Calculated properties

Crystal, Symmetry, System, Theory, Remark, Result
Tl2ZrCl4IBr, Cm, -, DSH, -, calculated bandgap 4.59 eV
W3Zn2CdAl6, Fmmm, -, PET-OMAD-S (machine-learned potential), -, lowest ω_opt(Γ) (< 0 if imaginary) 58.03 cm-1
Rb4HCl3, Cmmm, at 2 GPa, DFT-r2SCAN, -, static dielectric constant 5.0
AlB2-type MgB2, P6/mmm, -3% uniaxial strain along [11-20], DFT-r2SCAN, doubtful, ΔE vs. the undeformed cell 11.55 meV per atom
NbMo5PtAg, Pmm2, -, DFT-r2SCAN, -, density of electronic states g(E) within roughly 0.2 eV on either side of the Fermi level 1.030 states/eV per atom
Mg3BeN2O, P4/mmm, -, TPSS, -, heat of formation -1.39 eV atom⁻¹
Ni2CuSi, I4/mmm, -, DFT-r2SCAN, -, heat of formation -0.34 eV atom⁻¹
CaMgPd2Zn, I-4m2, -, r²SCAN+SOC, -, density of electronic states g(E) within roughly 0.2 eV on either side of the Fermi level 0.342 states/eV per atom
In2GaP2As, I-4m2, -1.5% equibiaxial strain in (001), DFT-r2SCAN, -, ΔE vs. the undeformed cell 3.723 meV per atom; mean biaxial stress (tension positive) -1.616 GPa
SrS2O6, R3, -, HSE06+D3, -, cell volume per atom 19.0 Å3/atom
cubic titanium trialuminide, -, +1% biaxial (001) strain at constant perpendicular cell length, EAM (force field), -, ΔE vs. the undeformed cell 2.715 meV per atom; mean biaxial stress (tension positive) 2.531 GPa
phosphorus mononitride, P1, -, rev-vdW-DF2, -, cell volume per atom 20.5 Å3/atom